According to PBE0@PBE, Al4PAs3 (space group Pmm2) has a calculated minimum direct band gap of 2.721 eV.
At the DFT-PBEsol level, tetragonal HfO₈Ti₂Zr (space group I4̄) ((001) plane strained biaxially by +1%) shows a calculated minimum direct band gap of 3.131 eV.